When Zn on Ta's site in TaN (space group P-62m) (the lowest of the inequivalent sites) is calculated with optB86b-vdW on r2SCAN geometries (remark: not checked against measurements; may not be converged with the cell's size), the solution energy of Zn relative to bulk Zn and bulk Ta is 3.03 eV.

We ran HSE06 on r2SCAN geometries on an extra Pb atom in organosilicate glass (SiCOH) with CH2 as a quarter of its bridges (charge +1, Fermi level at mid-gap, mean over cells' lowest sites) (remark: not checked against measurements; the glass is a bond-switching model) and found that its E_sol vs. isolated Pb atom is -0.53 eV.

When one I atom captured by the Os monovacancy in OsAl (space group Pm-3m, No. 221) (I next to 8 Al and 6 Os, including the vacancy's formation, I taken from HI with release of H2, removed Os referred to the pure element) is calculated with r2SCAN meta-GGA (remark: not checked against measurements), the solution energy without ZPE correction is 4.58 eV and the dissolution energy including zero-point vibrational energy is 4.59 eV.

We ran r2SCAN meta-GGA on one F atom captured by the V monovacancy in VC (vanadium carbide) (space group Fm-3m, No. 225) (F next to 5 V and 10 C, host C displaced off the lattice sites, including the vacancy's formation, F taken from HF with release of H2, removed V referred to the pure element) (remark: not checked against measurements; run without spin, though r2SCAN would give the crystal moments) and found that its solution energy without ZPE correction is 3.75 eV and its dissolution energy including zero-point vibrational energy is 3.69 eV.

When Na on Rh's site in RhSi (space group Pnma) is calculated with r2SCAN meta-GGA (remark: not checked against measurements), the solution energy of Na relative to bulk Na and bulk Rh is 3.65 eV.

When substitutional silver on the silicon site in TiSi2 (titanium disilicide) (space group Cmcm, No. 63) (the lowest of the inequivalent sites) is calculated with r2SCAN meta-GGA (remark: not checked against measurements), the solution energy of Ag relative to bulk Ag and bulk Si is 0.85 eV.

We ran r2SCAN+rVV10 on r2SCAN geometries on interstitial Ti in Si-rich a-SiN:H (13 at.% H) (charge +2, Fermi level at mid-gap, mean over cells' lowest sites) (remark: not checked against measurements; the glass is a bond-switching model) and found that its solution energy relative to bulk Ti is 1.40 eV and its E_sol vs. isolated Ti atom is -3.47 eV.

We ran r2SCAN meta-GGA on substitutional antimony on the aluminum site in NbAl3 (niobium trialuminide) (space group I4/mmm, No. 139) (the lowest of the inequivalent sites, rich limits set by the pure elements or spontaneous vacancies, ignoring other compounds) (remark: not checked against measurements) and found that its Sb impurity formation energy in the Nb-rich limit, referenced to bulk Sb is 0.62 eV and its Sb impurity formation energy in the Al-rich limit, referenced to bulk Sb is 1.26 eV.